DFT results

DFT (r2SCAN) run on MgLaNi2Si2 (space group C2/m) finished: lattice constant a = 7.092 Å, unit cell dimension b = 4.096 Å, c-axis lattice parameter = 7.006 Å
DFT (r2SCAN) run on Ni3Cu4 (space group I4/mmm), neutral Ni vacancy (next to 4 Cu and 8 Ni), 35-atom cell finished: average outward breathing displacement of the defect's nearest neighbours = -0.026 Å, maximum host-atom displacement = 0.055 Å
DFT (r2SCAN) run on NiFe3 (space group R-3m), (0001) face, 6.5 Å film finished: nearest-neighbor distance averaged over all atoms = 2.362 Å, film thickness t from the outermost nuclear positions = 5.554 Å, min. internuclear distance = 2.317 Å
DFT-PBEsol run on Al2Ta3Zr3C4 (space group P3m1), v_Ta^{0} center (site 1 of 3), 36-atom cell, from the pure elements finished: formation energy E_f = 4.32 eV